| Formula | Symmetry | System | Functional | Result |
|---|---|---|---|---|
| quaternary Heusler MnFeCoGa | #216 | +1.5% biaxial strain in the (001) plane, other dimensions held | MACE-MPA-0 (machine-learned potential) | E_strain 5.698 meV per atom; direction-averaged in-plane stress σ_ip (positive for tension) 4.898 GPa |
| K2SrSb2O7 | I4/mmm | - | MACE-MPA-0 (machine-learned potential) | formation enthalpy -1.98 eV/atom |
| C5H3I2N | #42 | at 2 GPa | AK13 | calculated energy band gap 3.53 eV |
| NaGeBiTe3 | #156 | -1% uniaxial strain along [0001] | DFT-r2SCAN | m_e* 0.21 m₀ |